Simulation summary

DFT (r2SCAN) gives NaZnMoO4(OH) (space group No. 62) a highest polar longitudinal optical phonon frequency of 3537 1/cm. DFT (r2SCAN) gives Sr3PdGa10O20 (space group No. 12) a highest polar longitudinal optical phonon frequency of 849 1/cm. DFT (r2SCAN) predicts that MgTi2O5 (space group No. 4) has a highest polar longitudinal optical phonon frequency of 897 1/cm. DFT (r2SCAN) predicts that alpha-KHF2 (space group I4/mcm) has a highest polar longitudinal optical phonon frequency of 1700 1/cm. DFT (r2SCAN) gives RhV3O9 (space group C2/c) a highest polar longitudinal optical phonon frequency of 1005 1/cm. r2SCAN and r2SCAN+rVV10 gives beta-GaS a highest polar longitudinal optical phonon frequency of 359 1/cm. r2SCAN and HSE06 predicts that AgMgF4 (space group No. 14) has a highest polar longitudinal optical phonon frequency of 608 1/cm. DFT (r2SCAN) gives beta-NaGaO2 a highest polar longitudinal optical phonon frequency of 768 1/cm. DFT (r2SCAN) predicts that Zn3SeS2 (space group No. 9) has a highest polar longitudinal optical phonon frequency of 337 1/cm. DFT (r2SCAN) predicts that Na2Ge2S5 (space group No. 63) has a highest polar longitudinal optical phonon frequency of 460 1/cm. r2SCAN and HSE06 predicts that Sr2YCu2AlO7 (space group No. 46) has a highest polar longitudinal optical phonon frequency of 875 1/cm. DFT (r2SCAN) predicts that InVO4-V has a highest polar longitudinal optical phonon frequency of 864 1/cm. DFT (r2SCAN) predicts that Mg2ZnF6 (space group No. 58) has a highest polar longitudinal optical phonon frequency of 582 1/cm. r2SCAN+U and HSE06 predicts that InCrVF6 (space group No. 149) has a highest polar longitudinal optical phonon frequency of 571 1/cm. r2SCAN and r2SCAN+rVV10 predicts that Ag2GaAlTe4 (space group No. 82) has a highest polar longitudinal optical phonon frequency of 316 1/cm. r2SCAN and r2SCAN+rVV10 predicts that HgZnTe2 (space group No. 31) has a highest polar longitudinal optical phonon frequency of 193 1/cm.